First-principles data

* BaSrH4 (Pmc21): rev-vdW-DF2 crystal density 3.88 g/cm³, energy relative to competing phases 8 meV/atom
* monoclinic Cu₃Sb₄Se₈ (Pm): PBE average volume per atom 25.7 Å3/atom
* trigonal Bi₂UO₆ (P3̄m1): r²SCAN average volume per atom 13.9 Å3/atom
* trigonal Cd(OH)₂ (P3̄m1): r2SCAN+rVV10 crystal density 5.01 g/cm³, energy relative to competing phases -21 meV/atom, cohesive energy 3.53 eV/atom [experiment: density 4790 kg/m³ (trigonal, 288 K)]
* Si: the Si(001) surface with 1 As, 2 Cl and 2 H added, structure 28cb8e: PBEsol relative energy (starting structure = 0) -4.38 eV
* orthorhombic La₆InN₃ (Amm2): PBE computed band-gap energy 0.00 eV
* monoclinic MgSiI₄ (P2/c): HSE06 computed direct band gap 2.93 eV
* tetragonal Cu₂IBr (P4/nmm): HSE06 computed direct band gap 2.32 eV